Within HSE, Sb_N in wurtzite aluminium nitride (P63mc) (charge +1, spin 1/2, about C3v symmetry, nucleus: Al with 4 N at 1.87 to 2.12 Å, 1 Sb at 2.55 Å and 3 Al at 2.61 Å, 2.55 Å from the atom with the most spin) (remark: the isotropic part lacks core polarization) is found to have a ²⁷Al principal hyperfine constant A_ii (smallest in magnitude) of -10.4 MHz, an intermediate-magnitude principal value of the ²⁷Al hyperfine tensor of -36.6 MHz and a largest-magnitude principal value of the ²⁷Al hyperfine tensor of -36.6 MHz.